Calculated properties

compound & system & functional & remark & result \\
\hline
adsorbate-free Ta(110) & surface Ta atom (bonded to 10 Ta, and to F of the adsorbate; 0.1 Å above the adsorbate-free surface's top heavy atom; one of 6 alike) beside reacted WF6 (split into F4W (on Ta) and 2 × F (on Ta)), at a coverage of 0.81/nm² & r²SCAN on r²SCAN+rVV10 geometries & other products may be lower & Bader effective charge of tantalum in the ground state 0.08 e; Ta Bader charge (core-hole state, incl. hole charge) -0.57 e; initial-state ΔBE(Ta 4f7/2) range across like atoms (max − min) 0.54 eV \\
CH₃OH* → CH₂OH* + H* on Mo(110) precovered with 1.7 C₆H₆/nm² & lateral cell area: 1.75 nm² & RPBE//rev-vdW-DF2 & not checked against measurements & reaction energy relative to isolated adsorbed species, without coadsorbate interactions -0.26 eV \\